First-principles data

chalcopyrite AgInTe₂ | r2SCAN+rVV10 | field gradient Vzz (Te) -25.5 ×10²¹ V/m² | field gradient's asymmetry (Te) 0.70
ScHfSi₂ (Amm2) | DFT-r2SCAN | field gradient Vzz (Sc) 0.41 ×10²¹ V/m² | field gradient's asymmetry (Sc) 0.12 | quadrupole coupling size (Sc) 2.19 MHz | highest NQR line (Sc) 0.468 MHz | field gradient Vzz (Hf) 3.25 ×10²¹ V/m² | field gradient's asymmetry (Hf) 0.62